First-principles data

crystal, symmetry, functional, result
Fe₆CoNi, "R3̄m, #166", r2SCAN, principal EFG component V_zz at the Co site 0.33 ×10²¹ V/m²; EFG asymmetry (Co) 0.00; Co NQCC (absolute value) 3.33 MHz; position of the highest-frequency peak in the cobalt NQR spectrum 0.713 MHz; principal EFG component V_zz at the Ni site -0.25 ×10²¹ V/m²; EFG asymmetry (Ni) 0.00
C₅H₆ClN₃O₂, "P1̄, #2", r²SCAN+rVV10, principal EFG component V_zz at the Cl site 38.1 ×10²¹ V/m²; EFG asymmetry (Cl) 0.21; Cl NQCC (absolute value) 75.3 MHz; position of the highest-frequency peak in the chlorine NQR spectrum 37.9 MHz
NaPdAlF6, P-31c, r2SCAN, principal EFG component V_zz at the Na site 0.164 ×10²¹ V/m²; EFG asymmetry (Na) 0.00; Na NQCC (absolute value) 0.413 MHz; position of the highest-frequency peak in the sodium NQR spectrum 0.206 MHz; principal EFG component V_zz at the Al site 0.30 ×10²¹ V/m²; EFG asymmetry (Al) 0.00
SrMg₃Cu, "P2₁/m, #11", r2SCAN, principal EFG component V_zz at the Sr site -2.14 ×10²¹ V/m²; EFG asymmetry (Sr) 0.23; Sr NQCC (absolute value) 15.8 MHz; position of the highest-frequency peak in the strontium NQR spectrum 2.62 MHz; principal EFG component V_zz at the Cu site 3.19 ×10²¹ V/m²; EFG asymmetry (Cu) 0.58